HSE06-D3(BJ)//r2SCAN+rVV10 with a ωB97M-V cluster correction run on F-terminated α-quartz SiO₂(0001) (9.7 F/nm²), etch step (*O)SiF3 + H(g) → *O• + SiHF3(g) (H• breaking the last Si-O back bond, from the Si side; once the site has reacted with 1 HF), cell area 1.44 nm² (remark: r2SCAN+rVV10 missed its lab check on barriers; a lower path may exist; its electronic state is in doubt; semilocal DFT tends to lower or remove radicals' barriers) finished: Ea (from the adsorbed state) = 2.57 eV, ΔE‡ measured from the separated reactants = 2.60 eV, reverse activation energy relative to the adsorbed products = 0.89 eV